Simulation summary

With DFT-r2SCAN, we obtain for HfZrMoNi in F$\bar{4}$3m, No. 216 a formation enthalpy of -0.2 eV atom⁻¹.
Calculations on Cs$_{2}$SrCu$_{2}$Cl$_{6}$ in C2/m, No. 12 with r2SCAN+rVV10 yield a formation enthalpy of -1.9 eV atom⁻¹.
Calculations on Pa$_{2}$H$_{4}$Te$_{3}$ in C2/m, No. 12 with DFT-r2SCAN yield a formation enthalpy of -0.7 eV atom⁻¹.
With DFT-r2SCAN, we obtain for Y$_{2}$RhPt in Fm$\bar{3}$m, No. 225 a formation enthalpy of -1.1 eV atom⁻¹.
With r2SCAN+U, we obtain for K$_{2}$Li$_{3}$FeO$_{4}$ in P2$_{1}$/c, No. 14 a formation enthalpy of -1.9 eV atom⁻¹.
With r2SCAN+rVV10, we obtain for AgBr2Cl6 in C2/c a formation enthalpy of -0.3 eV atom⁻¹.
Calculations on Ca$_{6}$AgAl$_{2}$ in Immm, No. 71 with DFT-r2SCAN yield a formation enthalpy of -0.1 eV atom⁻¹.
With DFT-r2SCAN, we obtain for Mg$_{2}$Rh$_{4}$Si$_{3}$ in Cmce, No. 64 a formation enthalpy of -0.8 eV atom⁻¹.
Calculations on AgBi$_{3}$Se$_{5}$ in C2/m, No. 12 with r2SCAN+rVV10 yield a formation enthalpy of -0.4 eV atom⁻¹.
With DFT-r2SCAN, we obtain for BaLaSi$_{2}$ in Cmcm, No. 63 a formation enthalpy of -0.7 eV atom⁻¹.
Calculations on La$_{2}$Pd$_{15}$Ag$_{2}$ in R$\bar{3}$m, No. 166 with DFT-r2SCAN yield a formation enthalpy of -0.4 eV atom⁻¹.
With DFT-r2SCAN, we obtain for Mg$_{5}$In in Amm2, No. 38 a formation enthalpy of 0.0 eV atom⁻¹.
Calculations on Rb2NaMgF6 in Fm-3m with DFT-r2SCAN yield a formation enthalpy of -2.9 eV atom⁻¹.
With DFT-r2SCAN, we obtain for Ti$_{4}$Pd$_{3}$Al$_{2}$ in C2/m, No. 12 a formation enthalpy of -0.6 eV atom⁻¹.
Calculations on C$_{24}$H$_{28}$N$_{4}$O$_{4}$ in P$\bar{1}$, No. 2 with r2SCAN+rVV10 yield a formation enthalpy of -0.1 eV atom⁻¹.
With DFT-r2SCAN, we obtain for trigonal BaPuAu2Sn2 in P-3m1, No. 164 a formation enthalpy of -0.7 eV atom⁻¹.
Calculations on Ca$_{3}$Zn$_{8}$Sn$_{3}$ in Immm, No. 71 with DFT-r2SCAN yield a formation enthalpy of -0.3 eV atom⁻¹.
Calculations on Ba$_{4}$GaSn in P$\bar{1}$, No. 2 with DFT-r2SCAN yield a formation enthalpy of -0.5 eV atom⁻¹.
With DFT-r2SCAN, we obtain for CaMnAs$_{2}$ in P4/nmm, No. 129 a formation enthalpy of -0.9 eV atom⁻¹.
With DFT-r2SCAN, we obtain for Ti$_{3}$Ta$_{4}$Nb$_{4}$ in C2/m, No. 12 a formation enthalpy of 0.0 eV atom⁻¹.
With r2SCAN+rVV10, we obtain for LiRaPo2 in P4/nmm a formation enthalpy of -1.2 eV atom⁻¹.
With DFT-r2SCAN, we obtain for Y4MnIn in C2/m a formation enthalpy of -0.2 eV atom⁻¹.
With DFT-r2SCAN, we obtain for La$_{2}$Rh$_{3}$In in R$\bar{3}$m, No. 166 a formation enthalpy of -0.7 eV atom⁻¹.
Calculations on LaAg$_{4}$Al$_{8}$ in I4/mmm, No. 139 with DFT-r2SCAN yield a formation enthalpy of -0.2 eV atom⁻¹.
Calculations on C16H16O5 in P21 with r2SCAN+rVV10 yield a formation enthalpy of -0.3 eV atom⁻¹.
With DFT-r2SCAN, we obtain for BaAu$_{2}$Ga$_{2}$ in P4/nmm, No. 129 a formation enthalpy of -0.6 eV atom⁻¹.
With DFT-r2SCAN, we obtain for Hf$_{2}$MnZn$_{6}$ in P$\bar{3}$m1, No. 164 a formation enthalpy of -0.2 eV atom⁻¹.
With DFT-r2SCAN, we obtain for Li$_{4}$Sc$_{3}$PuSe$_{8}$ in R$\bar{3}$m, No. 166 a formation enthalpy of -1.8 eV atom⁻¹.
Calculations on Ba$_{2}$GaPuS$_{5}$ in Cmc2$_{1}$, No. 36 with r2SCAN+rVV10 yield a formation enthalpy of -2.0 eV atom⁻¹.
With DFT-r2SCAN, we obtain for Rb$_{2}$CdPd$_{3}$F$_{12}$ in C2/m, No. 12 a formation enthalpy of -2.0 eV atom⁻¹.
With DFT-r2SCAN, we obtain for Ca$_{2}$LaBiO$_{6}$ in R$\bar{3}$, No. 148 a formation enthalpy of -2.6 eV atom⁻¹.
Calculations on SrPdSi$_{2}$ in Cmcm, No. 63 with DFT-r2SCAN yield a formation enthalpy of -0.6 eV atom⁻¹.